Calculated properties

PBEsol+D3(BJ) predicts that CsSrCO3F (space group P-6m2) (ε_biax = +0.75% in the (11-20) plane) has an energy relative to the unstrained cell of 0.204 meV/atom and a mean in-plane stress, positive in tension of 0.739 GPa.

vdW-DF-C09 predicts that LaBN2 (space group R-3m) (ε_biax = -0.75% in the (10-10) plane) has an energy relative to the unstrained cell of 1.150 meV/atom and a mean in-plane stress, positive in tension of -1.492 GPa.

TM gives AlN (aluminium nitride) (space group F-43m) (ε_biax = -1% in the (001) plane) an energy relative to the unstrained cell of 1.919 meV/atom and a mean in-plane stress, positive in tension of -2.900 GPa.

PBEsol predicts that Cu2SiO4 (space group I-42d) (+1.6% (001) biaxial strain, out-of-plane dimension fixed) (remark: doubtful) has an energy relative to the unstrained cell of 5.795 meV/atom and a mean in-plane stress, positive in tension of 4.852 GPa.

r2SCAN predicts that wurtzite-derived Mg2PN3 (ε_biax = +2% in the (100) plane) has an energy relative to the unstrained cell of 7.699 meV/atom and a mean in-plane stress, positive in tension of 5.970 GPa.

PBEsol predicts that GaB3Sb2As2 (space group Cm) ([010] axis strained uniaxially by +1%) has an energy relative to the unstrained cell of 0.673 meV/atom and a uniaxial stress, positive in tension of 0.919 GPa.

LDA predicts that alpha-quartz silicon(IV) oxide (sheared by +6.75% between the [1-100] and [0001] axes) has an energy relative to the unstrained cell of 9.769 meV/atom and a shear stress of 3.838 GPa.

PBEsol predicts that GaAl4P5 (space group I-4) (ε_biax = -1.6% in the (001) plane) has an energy relative to the unstrained cell of 4.409 meV/atom and a mean in-plane stress, positive in tension of -2.164 GPa.

SevenNet-l3i5 (machine-learned potential) gives AgBC4N4 (space group P-43m) (-1% uniaxial strain along [001]) an energy relative to the unstrained cell of 0.052 meV/atom and a uniaxial stress, positive in tension of -0.085 GPa.

LDA gives Cd4SSeTe2 (space group R3m) (-0.5% biaxial strain in the (0001) plane) an energy relative to the unstrained cell of 0.387 meV/atom and a mean in-plane stress, positive in tension of -0.419 GPa.

PBEsol predicts that PbCdSn2Se4 (space group P2/m) (+1.5% axial strain along [100] at fixed cross-section) has an energy relative to the unstrained cell of 1.528 meV/atom and a uniaxial stress, positive in tension of 1.241 GPa.

r2SCAN gives wolframite-type ScTaO4 (space group P2/c) (+1.5% biaxial strain in the (010) plane, other dimensions held) an energy relative to the unstrained cell of 7.433 meV/atom and a mean in-plane stress, positive in tension of 6.618 GPa.

PET-OMat-S+D3(BJ) (machine-learned potential) predicts that Ga2Al2BAs5 (space group R3m) (ε_biax = +0.5% in the (10-10) plane) has an energy relative to the unstrained cell of 0.503 meV/atom and a mean in-plane stress, positive in tension of 0.778 GPa.

PBEsol gives orthorhombic silver aluminium oxide (ε_biax = -3.6% in the (001) plane) an energy relative to the unstrained cell of 16.50 meV/atom and a mean in-plane stress, positive in tension of -6.135 GPa.

PBEsol predicts that MgCdSSe (space group P3m1) (ε_biax = +2% in the (0001) plane) has an energy relative to the unstrained cell of 5.153 meV/atom and a mean in-plane stress, positive in tension of 1.597 GPa.

r2SCAN predicts that MgCd4Se5 (space group R3m) (ε_biax = +2.4% in the (0001) plane) has an energy relative to the unstrained cell of 8.619 meV/atom and a mean in-plane stress, positive in tension of 1.996 GPa.